Formula; Space group; Case; Functional; Result
Ru2IrO6; P-3m1, trigonal; (0001) in-plane biaxial strain of +1.6%, no out-of-plane cell relaxation; MACE-MPA-0 (machine-learned potential); "strain energy 9.875 meV per atom; mean in-plane normal stress in the tension-positive convention 9.608 GPa"
MgCdZn2O4; R3m, rhombohedral; uniaxial [0001] strain of +2%; r2SCAN; "strain energy 2.879 meV per atom; stress along the uniaxial loading direction (positive for tension) 3.687 GPa"